Be<sub>2</sub>SiGeAs<sub>4</sub> (space group I-4, no. 82), Sb replacing Si, 1 out of 5 / MACE-MPA-0 (machine-learned potential) / substitution energy E<sub>sub</sub>: 0.8 eV
MoW<sub>3</sub>O<sub>12</sub> (space group P4, no. 75), Ta replacing W (site 1 of 3), 1 out of 6 / WC (remark: doubtful: it includes the strain energy of another functional's geometry) / substitution energy E<sub>sub</sub>: -0.5 eV
α-aluminum oxide (space group R-3c, no. 167), P replacing O, 1 out of 24 / GGA-PBE / substitution energy E<sub>sub</sub>: 9.8 eV
cubic barium fluoride, Pb replacing Ba, 1 out of 8 / vdW-DF-C09 / substitution energy E<sub>sub</sub>: 5.0 eV